Ni7Pt4Ge (space group Cm); r2SCAN; plasma frequency 4.28 eV; rms Fermi velocity 3.41 ×10⁵ m/s; resistivity times mean free path 11.0 ×10⁻¹⁶ Ω m²; lowest plasma frequency 3.51 eV; highest plasma frequency 5.07 eV; resistivity times mean free path along best axis 7.17 ×10⁻¹⁶ Ω m²
Ba2LaAu6 (space group P6/mmm); r2SCAN; plasma frequency 4.00 eV; rms Fermi velocity 5.40 ×10⁵ m/s; resistivity times mean free path 18.6 ×10⁻¹⁶ Ω m²; lowest plasma frequency 2.70 eV; highest plasma frequency 4.51 eV; resistivity times mean free path along best axis 15.3 ×10⁻¹⁶ Ω m²
Y2NiSi (space group P21/m); r2SCAN; plasma frequency 2.00 eV; rms Fermi velocity 3.19 ×10⁵ m/s; resistivity times mean free path 42.9 ×10⁻¹⁶ Ω m²; lowest plasma frequency 1.02 eV; highest plasma frequency 2.51 eV; resistivity times mean free path along best axis 28.9 ×10⁻¹⁶ Ω m²
NbPd2Pt3 (space group P21/m); r2SCAN; plasma frequency 3.88 eV; rms Fermi velocity 4.04 ×10⁵ m/s; resistivity times mean free path 13.8 ×10⁻¹⁶ Ω m²; lowest plasma frequency 3.56 eV; highest plasma frequency 4.35 eV; resistivity times mean free path along best axis 11.1 ×10⁻¹⁶ Ω m²
Bi5Ga2O12 (space group C2/m); r2SCAN; plasma frequency 0.93 eV; rms Fermi velocity 1.13 ×10⁵ m/s; resistivity times mean free path 72.8 ×10⁻¹⁶ Ω m²; lowest plasma frequency 0.57 eV; highest plasma frequency 1.32 eV; resistivity times mean free path along best axis 40.8 ×10⁻¹⁶ Ω m²
Zr2Rh2Al (space group Immm); r2SCAN; plasma frequency 4.23 eV; rms Fermi velocity 4.00 ×10⁵ m/s; resistivity times mean free path 12.5 ×10⁻¹⁶ Ω m²; lowest plasma frequency 3.15 eV; highest plasma frequency 5.17 eV; resistivity times mean free path along best axis 9.27 ×10⁻¹⁶ Ω m²
YZrIr4 (space group F-43m); r2SCAN; plasma frequency 3.58 eV; rms Fermi velocity 3.67 ×10⁵ m/s; resistivity times mean free path 14.4 ×10⁻¹⁶ Ω m²
Ir5Zn2SiB2 (space group P4/mbm); r2SCAN; plasma frequency 3.74 eV; rms Fermi velocity 7.29 ×10⁵ m/s; resistivity times mean free path 27.2 ×10⁻¹⁶ Ω m²; lowest plasma frequency 3.08 eV; highest plasma frequency 4.80 eV; resistivity times mean free path along best axis 17.6 ×10⁻¹⁶ Ω m²
HfZr4 (space group Imma); r2SCAN; plasma frequency 3.67 eV; rms Fermi velocity 3.37 ×10⁵ m/s; resistivity times mean free path 13.1 ×10⁻¹⁶ Ω m²; lowest plasma frequency 3.26 eV; highest plasma frequency 3.92 eV; resistivity times mean free path along best axis 11.8 ×10⁻¹⁶ Ω m²
Cd2Re2O7 (space group Fd-3m); r2SCAN; plasma frequency 0.90 eV; rms Fermi velocity 1.32 ×10⁵ m/s; resistivity times mean free path 84.8 ×10⁻¹⁶ Ω m²
ZrNbC2 (space group P4/mmm); r2SCAN; plasma frequency 5.95 eV; rms Fermi velocity 7.45 ×10⁵ m/s; resistivity times mean free path 10.5 ×10⁻¹⁶ Ω m²; lowest plasma frequency 5.72 eV; highest plasma frequency 6.38 eV; resistivity times mean free path along best axis 9.37 ×10⁻¹⁶ Ω m²
SrZn6 (space group Pnma); r2SCAN; plasma frequency 3.49 eV; rms Fermi velocity 5.58 ×10⁵ m/s; resistivity times mean free path 24.8 ×10⁻¹⁶ Ω m²; lowest plasma frequency 2.69 eV; highest plasma frequency 3.84 eV; resistivity times mean free path along best axis 20.3 ×10⁻¹⁶ Ω m²
Zr2Rh3Ir3 (space group Pmmm); r2SCAN; plasma frequency 5.79 eV; rms Fermi velocity 5.40 ×10⁵ m/s; resistivity times mean free path 8.61 ×10⁻¹⁶ Ω m²; lowest plasma frequency 5.68 eV; highest plasma frequency 5.91 eV; resistivity times mean free path along best axis 8.36 ×10⁻¹⁶ Ω m²
Rb2BaZn3F12 (space group R-3m); r2SCAN; plasma frequency 0.87 eV; rms Fermi velocity 1.45 ×10⁵ m/s; resistivity times mean free path 99.2 ×10⁻¹⁶ Ω m²; lowest plasma frequency 0.10 eV; highest plasma frequency 1.06 eV; resistivity times mean free path along best axis 66.4 ×10⁻¹⁶ Ω m²
Y3In (space group P63/mmc); r2SCAN; plasma frequency 2.31 eV; rms Fermi velocity 2.84 ×10⁵ m/s; resistivity times mean free path 28.9 ×10⁻¹⁶ Ω m²; lowest plasma frequency 2.22 eV; highest plasma frequency 2.49 eV; resistivity times mean free path along best axis 26.4 ×10⁻¹⁶ Ω m²
Ti5In4 (space group I4/mmm); r2SCAN; plasma frequency 2.21 eV; rms Fermi velocity 2.66 ×10⁵ m/s; resistivity times mean free path 29.4 ×10⁻¹⁶ Ω m²; lowest plasma frequency 1.16 eV; highest plasma frequency 3.47 eV; resistivity times mean free path along best axis 12.8 ×10⁻¹⁶ Ω m²